triclinic LiMoO6Os (space group #1) / DFT (r2SCAN) / magnetization M: 0.00 μ_B/atom
tetragonal Ba2Ge (space group #136) / DFT (PBE) / magnetization M: 0.00 μ_B/atom
monoclinic AsB2KO6 (space group #9) / hybrid DFT (HSE06) / calculated minimum vertical gap between the valence and conduction bands: 4.88 eV / theoretical density: 3.51 g/cm3
rhombohedral CsF6Ta (space group #166) / DFT (PBE) / magnetization M: 0.00 μ_B/atom
Mo2FeB2 (space group P4/mbm) / DFT (PBE) / ΔH_f: -0.45 eV per atom
cubic CoNaS2 (space group #227) / hybrid DFT (HSE06) / calculated band-gap energy: 1.90 eV
PbFCl-type BaClH / G₀W₀@r²SCAN, before the exciton / calculated fundamental gap from G0W0 without electron–hole interaction: 5.75 eV
tetragonal Ni4P2W (space group #136) / DFT (r2SCAN) / ΔH_f: -0.35 eV per atom
cubic Rb3TaTe4 (space group #217), spin-paired calculation / DFT (PBE) / calculated band-gap energy: 1.39 eV
tetragonal GdH5Y2 (space group #119) / DFT (r2SCAN) / ΔH_f: -0.70 eV per atom
cubic I3P (space group #198) / HSE06+D3 / ΔH_f: -0.02 eV per atom; vs measured: I3P (P63): formation enthalpy = -10.9 kcal/mol (298 K, relative to white phosphorus)
Se4Y2Zn spinel / DFT (r2SCAN) / theoretical density: 4.93 g/cm3 / E_compound − E_competing phases: 49 meV atom⁻¹ / E_coh: 4.60 eV per atom
tetragonal F14Li2OTi2W (space group #88) / r²SCAN+rVV10 / V/N: 12.5 Å³ per atom
orthorhombic CsHf2LaO6 (space group #26) / DFT (r2SCAN) / theoretical density: 8.41 g/cm3 / E_compound − E_competing phases: 21 meV atom⁻¹ / E_coh: 6.91 eV per atom
cubic perovskite CaCsH3 / G₀W₀@r²SCAN / calculated smallest vertical QP gap minus fundamental QP gap (G₀W₀ without e–h interaction): 0.00 eV
cubic Co3Si (space group #225) / DFT (r2SCAN) / largest atom-resolved magnetic moment: 1.81 Bohr magnetons / saturation magnetisation μ_0M_s: 1.18 T / magnitude of the spin polarisation of the Fermi-level density of states: 53 % / energy of the lowest non-ferromagnetic order relative to the ferromagnetic state: 133 meV per magnetic atom
triclinic Au2O5P (space group #2) / r²SCAN+rVV10 / calculated band-gap energy: 1.65 eV
Zr4MoSi3 (space group I4/mcm) / DFT (r2SCAN) / theoretical density: 6.34 g/cm3 / E_coh: 6.11 eV per atom / DOS(E_F): 0.41 per eV per atom
orthorhombic Np2Pt3Si4 (space group #63) / DFT (r2SCAN) / magnetization M: 0.01 μ_B/atom
MnFeVTe3 (space group R3m) / DFT (PBE) / ΔH_f: -0.02 eV per atom
monoclinic K2Na2O5W (space group #12) / r²SCAN+rVV10 / incompressibility: 55 GPa
tetragonal C2RhU2 (space group #139) / DFT (PBE) / magnetization M: 0.42 μ_B/atom
Ba2AcNbO6 (space group P21/c) / DFT (r2SCAN) (remark: without LO-TO splitting) / highest Γ-point phonon frequency: 745 cm^-1
KMn3AsS2 (space group Immm) / DFT (r2SCAN) / magnetization M: 0.00 μ_B/atom